{"formula": "glassy Hf0.68Lu0.32O0.736N0.736", "xc": "r²SCAN+rVV10", "remark": "a learned potential made the glass", "Cahill-Pohl minimum thermal conductivity at 300 K [W/(m K)]": 0.82, "Cahill-Pohl minimum thermal conductivity at high temperature [W/(m K)]": 0.90, "longitudinal speed of sound [km/s]": 4.50, "transverse speed of sound [km/s]": 2.38}
{"formula": "glassy 41.3TiO2–32.8HfO2–20.1ZrO2–5.8Nb2O5 (mol%)", "xc": "r²SCAN+rVV10", "remark": "a learned potential made the glass", "Cahill-Pohl minimum thermal conductivity at 300 K [W/(m K)]": 1.0, "Cahill-Pohl minimum thermal conductivity at high temperature [W/(m K)]": 1.2, "longitudinal speed of sound [km/s]": 5.39, "transverse speed of sound [km/s]": 2.85}